DFT results

We ran HSE on Au₄ZnGe (010) [Fddd] (11.3 Å thick film) (remark: doubtful: it includes the strain energy of another functional's geometry) and found that its surface energy per unit area is 0.81 J/m².